Computed values

Compound; Symmetry; System; Theory; Remark; Result
reaction Ru(acac)2(CO)2* → Ru(acac)2(CO)* + CO* on Ru(0001); -; acac: acetylacetonate; optB88-vdW//rev-vdW-DF2; the same calculation in rev-vdW-DF2 missed its lab check; "activation energy from the adsorbed reactant 0.02 eV; ETS relative to the gas-phase reactant -2.74 eV"
SiOCH, modeled as methylated amorphous SiO2 with 2.8 Si-CH3 and 1.4 OH per nm²; -; "reaction [C4H12NSi]* + Ru(PhEt)(Et-chd) → [C4H12NSi]Ru(PhEt)* + Et-chd (Ru(PhEt)(Et-chd) = (1-ethyl-1,4-cyclohexadiene)(ethylbenzene)ruthenium) at a full inhibitor layer of bis(dimethylamino)dimethylsilane (bound by SiMe2(NMe2)2 + H* → SiC4H12N* + C2H7N; 0.7 per nm²), surface cell area 1.45 nm²"; r2SCAN+rVV10; "not checked against measurements; one patch of a glass that a learned potential made; other bonds change too; the slab may have a lower form"; reaction energy between isolated reactants and isolated products 1.75 eV
InGaZnO4 (amorphous, low density, 5.24 g/cm³); -; "O atom (bonded to 1 In and 2 Ga; 3.00 Å from the defect) at an O vacancy holding one H (charge -1; as H on metal; the missing O was bonded to 2 Ga and 1 Zn; nearest metals Ga at 1.4 Å, Ga at 1.4 Å, Zn at 1.9 Å, Ga at 3.8 Å and In at 3.8 Å)"; r2SCAN; "such values missed their lab check; a learned potential made the glass; metals trap two of the electrons, and in HSE06 such forms are almost never as stable as charge +1"; "electric quadrupole coupling constant C_Q of the O-17 nucleus 4.16 MHz; asymmetry ηQ of the quadrupole coupling tensor 0.38"
elementary step *SiF2I → *SiFI + *F on the Ni/Si-terminated (010) facet of NiSi in the cell setting with b < a < c; -; -; RPBE//rev-vdW-DF2; -; activation energy from the adsorbed reactant 0.54 eV
a-HfO2 with a surface OH coverage of 6.7 per nm²; -; "tricarbonyl(trimethylenemethane)ruthenium adsorbed on a full inhibitor layer of ethanol (bound by EtOH + OH* → C2H5O* + H2O; 5.9 per nm²), less one molecule per cell,, surface cell area 1.19 nm²"; transition-state theory on HSE06-D3(BJ)//r2SCAN+rVV10; "not checked against measurements; one patch of a glass that a learned potential made; with estimated vibrations"; "activation energy of non-dissociative desorption at 250 °C (Arrhenius) 0.57 eV; log10 of the first-order rate constant for molecular desorption in s⁻¹ at 150 °C 10.7; log10 of the first-order rate constant for molecular desorption in s⁻¹ at 250 °C 12.0; log10 of the first-order rate constant for molecular desorption in s⁻¹ at 350 °C 12.9"
gas-phase dissociative ionization e⁻ + SnH3(tBu) → SnH2(tBu) + H⁺ + 2 e⁻; -; -; B2GP-PLYP-D3(BJ)//ωB97X-D3(BJ); not checked against measurements; thermochemical threshold at 0 K 16.70 eV
gas-phase reaction Zr(N(CH3)2)3Cp → Zr(N(CH3)2)3 + Cp; -; -; a collision-limit estimate on ωB97M(2)//PBE0-D3(BJ) with Lindemann falloff; not checked against measurements; upper-limit log10 k (k in s⁻¹) at 300 °C with 100 Pa of N2 as bath gas -17.7
O/TiN(111) (1 ML in bulk-continuation N sites, 1/3 of the O present as OH); -; "surface Ti atom (bonded to 3 O, and to 2 F of the adsorbate; 1.0 Å above the adsorbate-free surface's top heavy atom) beside reacted XeF2 (split into Xe (with no bond to the surface) and 2 × F (on Ti)), adsorption density 1.08 nm⁻²"; PBEsol ΔSCF on r2SCAN+rVV10 geometries; "its lab check passed, but had no case like this; an idealized termination; its calibration, in a metal, may not carry over; other products may be lower"; Ti 2p3/2 BE (vs. EF, one-point calibration to experiment) 456.32 eV
H-terminated Si(001)-(2×1) except at the reaction site; -; reaction GeH4(g) → GeH3* + H* (dissociative adsorption) at the two atoms of one dimer (bare Si and bare Si), 2.36 nm² supercell; transition-state theory on HSE06-D3(BJ)//r2SCAN+rVV10 with a ωB97M-V cluster correction; r2SCAN+rVV10 missed its lab check on barriers; "log10 r (r in s⁻¹ per free site), from the gas phase at 1 Torr and 400 °C 2.1; log10 r (r in s⁻¹ per free site), from the gas phase at 1 Torr and 600 °C 2.3; log10 r (r in s⁻¹ per free site), from the gas phase at 1 Torr and 800 °C 2.5; log10 r (r in s⁻¹ per free site), from the gas phase at 1 Torr and 1000 °C 2.7; log10 k (s⁻¹) for barrier crossing from the adsorbed state, 400 °C 9.1; log10 k (s⁻¹) for barrier crossing from the adsorbed state, 600 °C 9.8"
gas-phase dissociative ionization e⁻ + MgCl(OiPr) → Mg(OiPr) + Cl⁺ + 2 e⁻; -; -; r2SCAN-D4//ωB97X-D3(BJ); not checked against measurements; thermochemical threshold at 0 K 17.74 eV
bare molybdenum(110); -; "reaction Mo(C6H6)2 → C12H11Mo* + H* (by C-H scission) at a full inhibitor layer of acetic acid (bound by AcOH → C2H3O* + O* + ½ H2; 3.9 per nm²), less one molecule per cell,, cell footprint 1.54 nm², gas pressure set to 10 Pa"; transition-state theory on rev-vdW-DF2//r2SCAN+rVV10; "not checked against measurements; a spectator ligand has slipped on or left its metal; a structure isn't fully relaxed; an unconfirmed saddle; assumes that the H is carried off; the inhibitors move aside, over an unknown barrier; with estimated vibrations"; "log10 of net reaction events per site per second at 150 °C, disregarding competing reactions 4.2; log10 of net reaction events per site per second at 250 °C, disregarding competing reactions 4.2; log10 of net reaction events per site per second at 350 °C, disregarding competing reactions 4.1"
O dangling bond (backed by two Hf) with Cl in place of the O near the interface of amorphous HfO2 on monolayer WS2; -; at a depth of 1.4 Å in amorphous HfO2 from interface 2; r2SCAN+rVV10; "one site in one model; not checked against measurements"; passivation reaction energy (negative if exothermic) exchanging atoms with Cl2 molecules and O2 molecules (Fermi level at mid-gap of monolayer WS2) 0.05 eV
neutral Al atom interacting with a neutral Zn atom in vacuum; -; lowest state found, head-on (180° c.m. scattering), c.m. energies; scalar-relativistic r2SCAN; not checked against measurements; "closest-approach distance at 1 eV 1.951 Å; closest-approach distance at 3 eV 1.756 Å; closest-approach distance at 10 eV 1.456 Å; closest-approach distance at 30 eV 1.162 Å; closest-approach distance at 100 eV 0.890 Å; closest-approach distance at 300 eV 0.679 Å"
fluorinated α-Al2O3(0001) (15.3 bridging F/nm²) after adsorption of 5.8 HF/nm²; -; 1.37 nm² supercell; r2SCAN+rVV10; a rebuilt layer, which a real surface needn't reach; ΔV_vac relative to the unmodified surface, referenced to the bulk-like potential in the slab interior 0.19 eV
a free-standing (112) film of 8 cation layers cut from tetragonal (P42/nmc) Hf0.5Zr0.5O2; -; indexed on a 3.6 × 3.6 × 5.2 Å cell, Hf and Zr in alternate planes, in-plane lattice relaxed, with areas as cut, bare; one-shot HSE06 on r2SCAN+rVV10 orbitals and geometries; "not checked against measurements; the film left that phase as it relaxed, and what it became depends on the search"; "slab energy in excess of the bulk crystal divided by the total area of both surfaces 1.374 J m-2; energy above the bulk monoclinic (P21/c) polymorph 519.0 meV per cation"
fluorinated m-ZrO2(001), with 7.5 bridging F per nm², after adsorbing 1.9 HF per nm²; -; 1.07 nm² supercell; RPBE//r2SCAN+rVV10; -; ΔV_vac relative to the unmodified surface, referenced to the bulk-like potential in the slab interior 0.24 eV
EtOH adsorbed on a free monolayer of MoS2; -; coverage 0.72 per nm², intact; r2SCAN+rVV10; -; "surface distortion energy 0.00 eV; adsorbate distortion energy 0.00 eV; adsorbate-slab interaction energy, excluding deformation energies -0.29 eV; Ec^nl contribution to E_ads -0.19 eV"
amorphous In-Ga-Zn oxide (In:Ga:Zn = 5:1:3); -; "O atom (bonded to 2 In and 1 Ga; 2.91 Å from the defect) at an O vacancy holding two H (charge 0; as two H on metals; the missing O was bonded to 3 In and 1 Zn; nearest metals In at 1.9 Å, In at 2.5 Å, In at 2.5 Å, Zn at 2.6 Å and In at 3.6 Å)"; r2SCAN; "such values missed their lab check; a learned potential made the glass"; "electric quadrupole coupling constant C_Q of the O-17 nucleus 5.22 MHz; asymmetry ηQ of the quadrupole coupling tensor 0.47"
carbon; Fd-3m; sheared along [001] on (110), cell otherwise free to relax; r2SCAN; -; initial shear modulus 591 GPa
gas-phase dissociation TiCl3(NEt2) → TiCl3 + NEt2; -; -; ωB97M-V//ωB97X-D3(BJ); not checked against measurements; D_0 2.91 eV
single Na adatom on the Co(0001) surface; -; -; RPBE; the same calculation in r2SCAN+rVV10 missed its lab check on metal adatoms; Ead, free-atom reference (negative for exothermic adsorption) -1.906 eV
Al3Lu; Pm-3m; Lu randomly substituted for Al, c = 5.8/100 per lattice site, or 8% relative to Al sites only, static ions, directional average; LDA + Kubo-Greenwood on PBEsol geometries; not checked against measurements; "electrical resistivity in the T → 0 limit 72.4 uOhm cm; residual electrical resistivity normalized by defect concentration 13 μΩ cm per % of sites"
β-Si3N4(0001) with 6.0 OH/nm² and 6.0 NH/nm²; -; reaction O-H* + MoCp2H2 → O-MoH(C5H5)2* + H2 (MoCp2H2 = bis(cyclopentadienyl)dihydridomolybdenum), cell footprint 1.50 nm², gas pressure set to 10 Pa; transition-state theory on rev-vdW-DF2//r2SCAN+rVV10; "this method missed its lab check on sticking probabilities; the slab has a lower form; with estimated vibrations"; "log10 of net reaction events per site per second at 150 °C, disregarding competing reactions -10.0; log10 of net reaction events per site per second at 250 °C, disregarding competing reactions -8.1; log10 of net reaction events per site per second at 350 °C, disregarding competing reactions -6.8; log10 of net reaction events per site per second at 450 °C, disregarding competing reactions -5.8"
aqueous cleavage of the Si-O bond of Si(C3H7)(OH)2-OSiH3 (a cluster model of a low-k film or a silane's monolayer) by water; -; +3 explicit H2O, pure H2O, associative; ωB97M-V/SMD//B3LYP-D4; this method missed its lab check; "gas-phase ΔEel part of the activation Gibbs energy at 25 °C 84.8 kJ/mol; ΔΔG‡_solv (continuum model, 25 °C) -30.7 kJ/mol; ΔZPVE term in ΔG‡ (25 °C) 6.0 kJ/mol; thermal enthalpy part of the Gibbs energy barrier at 25 °C -7.7 kJ/mol; −TΔS‡ at 25 °C 62.2 kJ/mol"